amorphous Si3N4 with 4.3 NH2 and 4.3 NH per nm², reaction [C5H7O2]* + HfCp(OMe)3 → OMe* + [C5H7O2]Hf(C5H5)(OMe)2 (HfCp(OMe)3 = (cyclopentadienyl)trimethoxohafnium) at a full inhibitor layer of acetylacetone (enol) (bound by Hacac + NH2* → C5H7O2* + NH3; 3.4 per nm²), 1.16 nm² cell, gas at 10 Pa
functional: transition-state theory on optB88-vdW//r2SCAN+rVV10
remark: not checked against measurements; from a constrained structure, not a true saddle; its edge-sharing tetrahedra may be unusually reactive; one patch of a glass that a learned potential made; the slab has a lower form; with estimated vibrations
activation energy of the reaction from the adsorbed state, from the local Arrhenius slope at 250 °C: 4.41 eV
log10 of the first-order rate constant for reaction of the adsorbed species, in s⁻¹, at 250 °C: -33.5
base-10 logarithm of the reactive sticking coefficient, 250 °C: -42.3

the transition state for diffusion of N into the Al/Ir-terminated IrAl(110) surface, 2.0 N atoms/nm², between its most stable site on the surface and that up to 2.15 Å deep
functional: rev-vdW-DF2
maximum host-atom displacement: 0.77 Å
lattice distortion energy of the host: 1.33 eV

amorphous In-Ga-Zn-O (In:Ga:Zn = 5:1:6), O atom (bonded to 1 In and 3 Zn; 3.23 Å from the defect) at an O vacancy holding two H (charge 0; as two H on metals; the missing O was bonded to 2 In and 1 Ga; nearest metals Ga at 1.8 Å, In at 2.1 Å, Zn at 3.0 Å, In at 3.2 Å and Zn at 3.4 Å)
functional: DFT-r2SCAN
remark: such values missed their lab check; a learned potential made the glass; includes a lasting rearrangement of the glass
NQCC C_Q for ¹⁷O: -1.80 MHz
ηQ: 0.24

amorphous In-Zn mixed oxide with a molar In-to-Zn ratio of 1:5, O atom (bonded to 2 In and 2 Zn; 3.42 Å from the defect) at an O vacancy (charge 0; the missing O was bonded to 3 In; nearest metals In at 1.8 Å, In at 1.9 Å, In at 2.3 Å, Zn at 3.1 Å and Zn at 3.2 Å)
functional: LAK on r2SCAN geometries
remark: such values missed their lab check; a learned potential made the glass
NQCC C_Q for ¹⁷O: 3.37 MHz

the reaction O2* → 2 O* on Rh(111) precovered with 1.3 acac per nm², 1.57 nm² cell, acac: acetylacetonate
functional: harmonic transition-state theory on rev-vdW-DF2
remark: this method missed its lab check on clean surfaces' barriers
200 °C forward rate constant, log10(k/s⁻¹): 12.7
300 °C forward rate constant, log10(k/s⁻¹): 12.8
400 °C forward rate constant, log10(k/s⁻¹): 12.8
log10 of the reverse reaction rate per site in s⁻¹ at unit coverages and 300 °C: -10.1

amorphous InGaZnO₄ with a surface OH density of 6.9 nm⁻², surface Zn atom (bonded to 4 O; 2.6 Å below the adsorbate-free surface's top heavy atom) beside the adsorbed product of the step O-H* + O-Mg(C5H5)* → (O)2Mg* + CpH (earlier: MgCp2 binds at O-H and loses Cp as CpH), adsorption density 0.86 nm⁻²
functional: HSE06 ΔSCF on r2SCAN+rVV10 geometries
remark: its lab check passed, but had no case like this; one small patch, and a learned potential made the glass; the surface is metastable, as it has a lower form; its calibration, in a metal, may not carry over; the product may have lower forms
EB(Zn 2p3/2) (adsorbate-free surface E_vac = 0, calibrated to one experimental line): 1026.48 eV

wurtzite BeO (P63mc), Co on Be's site
functional: DFT-r2SCAN
nearest-neighbour Co–O distance, charge state -2: 1.88 Å
displacement of Co from the lattice site in charge state -2: 0.31 Å
nearest-neighbour Co–O distance, charge state -3: 1.87 Å
displacement of Co from the lattice site in charge state -3: 0.39 Å

gaseous OsMe⁻, triplet, anion of: methylosmium
functional: ωB97X-D3(BJ)
remark: a ground state's spin is unsure
Os Hirshfeld charge: -0.64 e
methyl ligand charge (Hirshfeld): -0.36 e
Hirshfeld spin density on Os: 1.99
net Hirshfeld spin population (α − β) on Me: 0.01

clean MgO(100) surface, O atom (bonded to H and C, and to Mg of the surface; donating an H bond to O) of intact adsorbed EtOH, adsorption density 0.71 nm⁻²
functional: r2SCAN on r2SCAN+rVV10 geometries
atoms-in-molecules (AIM) charge on O in the ground state: -1.26 e
O Bader charge (core-hole state, incl. hole charge): -0.76 e
Bader electrons gained by the adsorbate upon core-hole creation (overestimates the charge transfer): 0.16

Cd–Sb pair (neutral atoms, isolated), lowest-energy state found, with respect to the isolated atoms
functional: scalar-relativistic CCSD(T)
remark: not checked against measurements
potential energy of interaction with the atoms 0.9 Å apart: 443.0 eV
potential energy of interaction with the atoms 1 Å apart: 286.1 eV
potential energy of interaction with the atoms 1.1 Å apart: 183.8 eV
potential energy of interaction with the atoms 1.2 Å apart: 118.0 eV
potential energy of interaction with the atoms 1.3 Å apart: 76.28 eV
potential energy of interaction with the atoms 1.4 Å apart: 49.65 eV

gas-phase dissociative electron attachment e⁻ + TaCl2(OEt) → TaCl2⁻ + OEt
functional: ωB97M-V//ωB97X-D3(BJ)
remark: not checked against measurements; spin-contaminated; a ground state's spin is unsure; a structure keeps a stray imaginary mode
Eth (thermochemical, 0 K): 3.45 eV

first intermediate (INT1) of the Si(OSiH₃)₂F-OSiH₃ + HF₂⁻ reaction in water (Si–O bond cleavage, cluster model of SiO₂), 3 further explicit waters, etchant at 1 mol/L, associative path; at this point: adduct
functional: ωB97M-V/SMD//B3LYP-D4
Wiberg bond order between the central Si and the leaving O: 0.66
intrinsic atomic orbital partial charge on the central silicon atom: 1.93 e
leaving O atom charge (IAO): -1.00 e